DFT results

formula & method & specific interfacial energy [J m-2] \\
\hline
ZrCr$_2$ on an AlGaAs$_2$(110) substrate & DFT-r2SCAN & 0.00 \\
Ni$_2$In on a ZnSe(001) substrate & DFT-r2SCAN & 0.73 \\
CrGe on a CdTe(001) substrate & DFT-r2SCAN & 0.71 \\
MoN on a GaP(001) substrate & DFT-r2SCAN & 0.87 \\